[r2SCAN] TiPdSi [P-62m, No. 189]: shear modulus = 84.7 GPa, Young's modulus = 219 GPa
[r2SCAN+U+rVV10] NaVO2 [R-3m]: density = 4.25 g/cm³
[r2SCAN] TiTcO4 [I4_1md, No. 109]: density = 5.40 g/cm³, energy above competing phases = 10 meV/atom, cohesive energy = 6.20 eV/atom
[r2SCAN] K2NiF4-type dicalcium silicate [I4/mmm, No. 139]: calculated band gap = 4.92 eV
[PBE] Pr2GeCl2 [P-3m1, No. 164]: volume = 32.2 Å³/atom
[r2SCAN] BaZrN2 [P4/nmm, No. 129]: shear modulus = 43 GPa, Young's modulus = 113 GPa
[HSE06] Li2PoBr6 [P-31m, No. 162]: calculated band gap = 3.48 eV
[r2SCAN+rVV10] chlorine pentafluoride [I4, No. 79]: volume = 13.1 Å³/atom
[r2SCAN+rVV10] MgCuP [Pnma, No. 62]: volume = 14.6 Å³/atom
[PET-MAD corrected by r2SCAN, by classical dynamics at 300 K] zircon-type hafnium silicate, temperature: 1200: linear thermal expansion at 300 K in dynamics under a potential corrected by DFT = 4.9 10⁻⁶/K
[r2SCAN] ordered Hf0.5Ti0.5IrSn [P-6, No. 174]: volume = 18.3 Å³/atom
[r2SCAN] KCoN [P4_2/mmc, No. 131]: largest atomic moment = 1.85 μB, magnetisation = 0.00 T, lead of parallel spins over the best other order = -368.7 meV per magnetic atom